r2SCAN meta-GGA run on α-quartz GeO2 in P3_121, no. 152, N(O) defect, net spin 1 μB at charge 0 and 0 μB at charge -1 (remark: such values missed their lab check) finished: relaxation energy (charge 0, from the geometry of charge -1) = 1.05 eV, Huang Rhys factor (charge 0, from the geometry of charge -1) = 29, effective phonon energy (charge 0, along the 0/-1 configuration coordinate) = 30 meV, relaxation energy (charge -1, from the geometry of charge 0) = 1.09 eV, Huang Rhys factor (charge -1, from the geometry of charge 0) = 28, effective phonon energy (charge -1, along the 0/-1 configuration coordinate) = 33 meV
HISS run on MgO, V(Mg) defect, net spin 1 μB at charge -1 and 0 μB at charge -2 (remark: such values missed their lab check) finished: relaxation energy (charge -1, from the geometry of charge -2) = 1.34 eV, Huang Rhys factor (charge -1, from the geometry of charge -2) = 21, effective phonon energy (charge -1, along the -1/-2 configuration coordinate) = 56 meV, relaxation energy (charge -2, from the geometry of charge -1) = 1.66 eV, Huang Rhys factor (charge -2, from the geometry of charge -1) = 24, effective phonon energy (charge -2, along the -1/-2 configuration coordinate) = 64 meV
HSE06 hybrid DFT run on bixbyite In2O3, (V(In)–V(O)) defect complex, on the In site with 6 O neighbours at a mean 2.19 Å, net spin 1 μB at charge 0 and 0 μB at charge -1 (remark: one charge is never the lowest (negative U); such values missed their lab check) finished: relaxation energy (charge 0, from the geometry of charge -1) = 0.98 eV, Huang Rhys factor (charge 0, from the geometry of charge -1) = 32, effective phonon energy (charge 0, along the 0/-1 configuration coordinate) = 26 meV, relaxation energy (charge -1, from the geometry of charge 0) = 1.18 eV, Huang Rhys factor (charge -1, from the geometry of charge 0) = 35, effective phonon energy (charge -1, along the 0/-1 configuration coordinate) = 30 meV
r2SCAN meta-GGA run on cubic diamond (C), (S(C)–H(i)) defect complex, net spin 1 μB at charge 0 and 0 μB at charge -1 (remark: one charge would lose its carrier to a band; such values missed their lab check) finished: relaxation energy (charge 0, from the geometry of charge -1) = 0.21 eV, Huang Rhys factor (charge 0, from the geometry of charge -1) = 3.3, effective phonon energy (charge 0, along the 0/-1 configuration coordinate) = 63 meV, relaxation energy (charge -1, from the geometry of charge 0) = 0.14 eV, Huang Rhys factor (charge -1, from the geometry of charge 0) = 2.5, effective phonon energy (charge -1, along the 0/-1 configuration coordinate) = 56 meV
r2SCAN meta-GGA run on 4H-SiC in P6_3mc, no. 186, (Ge(Si)–V(Si)) defect complex, on the quasi-cubic site of Si and the quasi-cubic site of Si, net spin 2 μB at charge -2 and 1 μB at charge -3 (remark: the spin is unsure; the pair isn't bound at some charges; such values missed their lab check) finished: relaxation energy (charge -2, from the geometry of charge -3) = 0.28 eV, Huang Rhys factor (charge -2, from the geometry of charge -3) = 3.9, effective phonon energy (charge -2, along the -2/-3 configuration coordinate) = 62 meV, relaxation energy (charge -3, from the geometry of charge -2) = 0.30 eV, Huang Rhys factor (charge -3, from the geometry of charge -2) = 3.9, effective phonon energy (charge -3, along the -2/-3 configuration coordinate) = 67 meV
DD-r2SCAN run on HfO2 in Pca21, Si on Hf's site, net spin 0 μB at charge 0 and 1 μB at charge -1, in a metastable form at charge 0 (remark: such values missed their lab check) finished: relaxation energy (charge 0, from the geometry of charge -1) = 2.21 eV, Huang Rhys factor (charge 0, from the geometry of charge -1) = 51, effective phonon energy (charge 0, along the 0/-1 configuration coordinate) = 41 meV, effective phonon energy (charge -1, along the 0/-1 configuration coordinate) = 26 meV, emission width at 0 K (hole capture at charge -1) = 0.48 eV
DD-r2SCAN run on hexagonal La2O3, Sr(La) defect, net spin 1 μB at charge 0 and 0 μB at charge -1 (remark: the same atoms are lower as another defect; from an extrapolated curve; such values missed their lab check) finished: relaxation energy (charge 0, from the geometry of charge -1) = 1.03 eV, Huang Rhys factor (charge 0, from the geometry of charge -1) = 38
r2SCAN meta-GGA run on AlN, C(Al) defect, net spin 0 μB at charge +1 and 1 μB at charge 0 (remark: such values missed their lab check) finished: relaxation energy (charge +1, from the geometry of charge 0) = 1.26 eV